Q: What does WC give for PbLaKSeTe2 [Cmcm] (remark: doubtful: it includes the strain energy of another functional's geometry)?
A: The formation energy is -1.05 eV atom⁻¹.

Q: What does r2SCAN meta-GGA give for calcite-type MgCO3?
A: The a is 4.634 Å, the c is 14.89 Å, the density is 3.033 g/cm3, the average nearest-neighbor distance ⟨d_NN⟩ is 1.450 Å, the shortest Mg nearest-neighbour distance is 2.094 Å and the longest Mg–X distance (X = first-shell neighbor) is 2.094 Å.
Measurements on it find a = 4.633, c = 15.013 Å (magnesite, single crystal, natural crystal) and a density of 3 g/cm³ (magnesite, 288 to 293 K).

Task: estimate the vdW-DF result for MgVPO2F8 [Cm].
Answer: formation energy -2.89 eV atom⁻¹

Q: What does r2SCAN+D3(BJ) give for Ca2Cu2PAs [P-6m2] (remark: doubtful: the gap is so narrow that the bands may be crossed or inverted)?
A: The calculated direct band gap is 1.002 eV.